Computed values

When a thin (100)-oriented layer of Au<sub>3</sub>Lu (about 7 Å thick, with Cu for the outermost Au) is calculated with PBEsol, the mean distance to the nearest neighbour is 2.704 Å, the height between the outermost atoms is 4.519 Å and the distance from a replaced site to the nearest atom of the rest of the film is 2.737 Å.
We ran HSE06+D3 on an atomically thin sheet of monoclinic RhBiBr<sub>6</sub> (C2, #5) (2 layers) and found that its mean distance to the nearest neighbour is 2.535 Å, its height between the outermost atoms is 9.410 Å and its mean spacing of the layers is 6.394 Å.
When the (10-10) surface of hexagonal PbRhCe (P-62m, #189) (13.1 Å film) is calculated with PBEsol, the mean distance to the nearest neighbour is 2.816 Å, the distance between the film's outermost nuclei is 11.40 Å and the shortest distance between two atoms is 2.724 Å.
When the (10-10) surface of hexagonal Zn<sub>6</sub>Pt<sub>3</sub>Ba<sub>2</sub> (P-62m, #189) (20.3 Å film) is calculated with r²SCAN, the mean distance to the nearest neighbour is 2.673 Å, the distance between the film's outermost nuclei is 18.47 Å and the shortest distance between two atoms is 2.472 Å.
We ran r²SCAN on the (001) surface of orthorhombic Pt<sub>2</sub>Ta (Cmcm, #63) (9.5 Å film) and found that its mean distance to the nearest neighbour is 2.673 Å, its distance between the film's outermost nuclei is 7.058 Å and its shortest distance between two atoms is 2.665 Å.
We ran PBEsol on the (100) surface of tetragonal BiZnBaSb (I4/mmm, #139) (4.5 Å film) and found that its mean distance to the nearest neighbour is 2.964 Å, its distance between the film's outermost nuclei is 6.927 Å and its shortest distance between two atoms is 2.680 Å.
We ran r²SCAN on the (110) surface of Ti2TaNbC4 (P4mm) (4.4 Å film) and found that its mean distance to the nearest neighbour is 2.125 Å, its distance between the film's outermost nuclei is 2.276 Å and its shortest distance between two atoms is 2.112 Å.
When a thin (0001)-oriented layer of MoV<sub>4</sub> (about 9 Å thick ({111} on the underlying cubic axes), with Nb for the outermost V) is calculated with PBEsol, the mean distance to the nearest neighbour is 2.531 Å, the height between the outermost atoms is 7.723 Å and the distance from a replaced site to the nearest atom of the rest of the film is 2.590 Å.
When a thin (010)-oriented layer of NiPt<sub>3</sub>W (about 14 Å thick (on the ordered crystal's own axes), with Ir for the outermost Pt) is calculated with PBEsol, the mean distance to the nearest neighbour is 2.600 Å, the height between the outermost atoms is 12.03 Å and the distance from a replaced site to the nearest atom of the rest of the film is 2.505 Å.
When the (11-20) surface of trigonal Cd<sub>3</sub>STe<sub>2</sub> (P3m1, #156) (4.4 Å film) is calculated with HSE06, the mean distance to the nearest neighbour is 2.615 Å, the distance between the film's outermost nuclei is 3.005 Å and the shortest distance between two atoms is 2.464 Å.
We ran r²SCAN on the (100) surface of orthorhombic Rh<sub>2</sub>Mo (Pnma, #62) (9.4 Å film) and found that its mean distance to the nearest neighbour is 2.636 Å, its distance between the film's outermost nuclei is 7.835 Å and its shortest distance between two atoms is 2.582 Å.
When the (001) surface of BiRhO3 (Pnma) (5.3 Å film) is calculated with r²SCAN, the mean distance to the nearest neighbour is 2.025 Å, the distance between the film's outermost nuclei is 4.069 Å and the shortest distance between two atoms is 1.964 Å.